Q: What does GGA-PBEsol give for Hf2PdP (Cmcm)?
A: The cell volume per atom is 18.1 Å³ per atom.